## monoclinic Y4RuBi [C2/c]
r2SCAN results
elastic constant (C44): 24.1 GPa
elastic constant (C55): 18.1 GPa
elastic constant (C66): 6.6 GPa
elastic constant (C15): 13.7 GPa
elastic constant (C25): 7.7 GPa
elastic constant (C35): -17.6 GPa